DFT results

r2SCAN predicts that the (10-1) surface of Sr2LuTaN4 in P2/c has an IP of 3.0 eV.
r2SCAN+rVV10 gives monoclinic ordered Mg₀.₅Cd₀.₅Sb₂ in P2₁, monoclinic an atomic volume of 36 Å^3/atom.